DD-PBE0 on HSE06 geometries gives Ni_Al in wurtzite aluminium nitride in P6_3mc (charge +1, spin 1, about C3v symmetry, nucleus: Al with 4 N at 1.89 Å, 5.03 Å from the atom with the most spin) (remark: may be spin-contaminated; the isotropic part lacks core polarization) an isotropic component of the aluminum-27 hyperfine interaction of -1.52 MHz and an axial part b of the aluminum-27 hyperfine interaction (A∥ = A_iso + 2b) of 0.04 MHz.